Computed values

An O atom (neighbours Ga at 1.84 Å (which has 5 O), Ga at 1.90 Å (4 O), In at 2.23 Å (3 O); 3.61 Å from the defect) at an O vacancy holding one H (charge 0; as H on metal; the missing O was bonded to 1 In and 3 Ga; nearest metals Ga at 2.1 Å, In at 2.1 Å, Ga at 2.3 Å, Ga at 2.4 Å and Ga at 3.3 Å) in a-In-Ga-O (cation ratio In:Ga = 1:2) was studied in r²SCAN (remark: not checked against measurements; a learned potential made the glass; this form is never the stable one in HSE06), where its isotropic ¹⁷O hyperfine coupling equals -69.7 MHz, its principal ¹⁷O hyperfine value (smallest in size) equals -61.4 MHz, its principal ¹⁷O hyperfine value (middle in size) equals -61.5 MHz and its principal ¹⁷O hyperfine value (largest in size) equals -86.2 MHz.